| Compound | Space group | System | Theory | Remark | Result | expt. |
|---|---|---|---|---|---|---|
| MgAl2GeN4 | I-42m | (100) surface, 11.3 Å film | LDA | doubtful: the gap is so narrow that the bands may be crossed or inverted | computed smallest valence-to-conduction band gap at the same k-point 0.097 eV | - |
| hexagonal SrPt<sub>3</sub>Si<sub>2</sub> | P6/mmm, no. 191 | - | r2SCAN | - | D(E) averaged from about 0.4 eV below to about 0.4 eV above E<sub>F</sub> 0.449 states/eV per atom | - |
| trigonal Sn<sub>6</sub>GeSi<sub>5</sub> | P3m1, no. 156 | neutral tin vacancy defect (site 3 of 6), calculated in a cell of 36 atoms | r2SCAN+rVV10 | doubtful | total spin magnetic moment of the cell 0.081 μB | - |
| Co5Pt6Cu | Cmmm | (010) surface, 5.7 Å film | PBEsol+DMFT | - | maximum long-time d-shell magnetic moment in the paramagnetic phase 1.871 μB; largest unscreened (instantaneous) d-shell local moment 2.002 μB | - |
| monoclinic In<sub>3</sub>Al<sub>2</sub>N<sub>4</sub>As | Cm, no. 8 | boron replacing aluminum (next to 1 N), on 1 of 6 sublattice sites | HSEsol | - | D(E) averaged from about 0.4 eV below to about 0.4 eV above E<sub>F</sub> 0.039 states/eV per atom | - |
| tetragonal MgZrRuRh | P4mm, no. 99 | tin replacing magnesium, on 1 of 8 sublattice sites | r2SCAN | - | ΔE<sub>sub</sub> -0.93 eV | - |
| monoclinic Zr<sub>2</sub>PtNiGe<sub>4</sub> | Pm, no. 6 | neutral nickel on the germanium site (next to 3 Ge, 2 Ni, 1 Pt and 3 Zr), calculated in a cell of 32 atoms | r2SCAN | - | D(E) averaged from about 0.4 eV below to about 0.4 eV above E<sub>F</sub> 0.424 states/eV per atom | - |
| hexagonal BaGeAs | P-6m2, no. 187 | (11-20) surface, 13.7 Å thin film | optB88-vdW | - | computed band-gap energy 0.00 eV | - |
| MgHfSb | P4/nmm | (001) surface, 7.3 Å film | HSE12 | - | computed band-gap energy 0.00 eV | - |
| tetragonal InAl<sub>2</sub>As<sub>2</sub>Sb | I-4m2, no. 119 | silicon replacing arsenic, on 1 of 10 sublattice sites | OFR2 | doubtful: it includes the strain energy of another functional's geometry | ΔE<sub>sub</sub> 1.67 eV | - |
| HfVO4 | P21/c | - | HSE06 | doubtful: it includes the strain energy of another functional's geometry | formation energy -3.03 eV per atom | - |
| orthorhombic ordered Sc<sub>0.875</sub>Al<sub>0.125</sub>N | Pmmm, no. 47 | carbon replacing nitrogen (site 1 of 4), on 1 of 16 sublattice sites | r2SCAN | - | unit-cell edge length a 3.156 Å; lattice constant b 6.295 Å; lattice parameter c 8.952 Å; average bond length at the dopant site (6 nearest neighbors) 2.231 Å; lattice volume change on a per-atom basis 0.809 % | - |
| ScZrSnC | P63mc | (11-20) surface, 8.3 Å film | HSE06 | - | D(E) averaged from about 0.2 eV below to about 0.2 eV above E<sub>F</sub> 0.406 states/eV per atom | - |
| orthorhombic InTiF<sub>5</sub> | Imm2, no. 44 | - | r2SCAN | doubtful | CBM effective mass 3.37 mₑ | - |
| trigonal ordered Cd<sub>0.375</sub>Zn<sub>0.625</sub>O | P3m1, no. 156 | nickel replacing zinc (site 5 of 5), on 1 of 15 sublattice sites | r2SCAN | doubtful: the moment doesn't fit the electron count, so bands are partly filled on this k-mesh | computed occupied-unoccupied gap 0.000 eV | - |
| tetragonal Cs<sub>2</sub>YbCl<sub>4</sub> | I4/mmm, no. 139 | (100) surface, 10.6 Å thin film | r2SCAN | - | ionization potential 1.69 eV | - |
| tetragonal CrFe<sub>2</sub>Pt<sub>9</sub> | P4/mmm, no. 123 | neutral iron vacancy defect, calculated in a cell of 48 atoms | r2SCAN | not the ground state | mean radial shift ⟨Δr⟩ of the defect's first neighbours (negative if inward) -0.009 Å; max. displacement of host atoms 0.045 Å | - |
| hexagonal tungsten silicide | P6<sub>2</sub>22, no. 180 | - | PET-OMAD-S (machine-learned potential) | - | G<sub>Hill</sub> 136.0 GPa; E<sub>VRH</sub> 336.9 GPa; stiffness matrix element C11 409.4 GPa; stiffness matrix element C12 88.49 GPa; stiffness matrix element C13 142.1 GPa; stiffness matrix element C33 372.4 GPa | WSi2 (I4/mmm): shear modulus = 204 GPa, Young's modulus = 468 GPa |
| tetragonal Ba<sub>2</sub>Pt<sub>3</sub>AgSn<sub>4</sub> | P-4m2, no. 115 | neutral tin on the platinum site (5-fold site), 30 atoms per supercell, pure elements as reference | PET-OMat-S (machine-learned potential) | - | formation energy 0.89 eV | - |
| YTlGeBr<sub>6</sub> | - | (11-20) surface slab, slab thickness of about 14 Å, indexed in the ordered cell, Br atoms nearest the surface replaced with Cl | PBEsol | - | EA 3.09 eV | - |
| La5Ga4Al | P4/mmm | (101) surface, 7.3 Å film | PBEsol | - | D(E) averaged from about 0.2 eV below to about 0.2 eV above E<sub>F</sub> 0.939 states/eV per atom | - |
| monoclinic ordered Cs<sub>0.6</sub>Rb<sub>0.4</sub>I | C2/m, no. 12 | (100) surface, 7.6 Å thin film | HISS | - | ionization potential 5.65 eV | - |
| In2CoNiSb2 | - | (11-20) film, about 9 Å thick ({110} on the underlying cubic axes), with Au for the outermost Co | WC | - | D(E) averaged from about 0.2 eV below to about 0.2 eV above E<sub>F</sub> 0.360 states/eV per atom | - |
| tetragonal SrCu<sub>2</sub>As<sub>2</sub> | P4/nmm, no. 129 | (100) surface, 6.4 Å thin film | r2SCAN+SOC | - | vacuum work function 4.10 eV | - |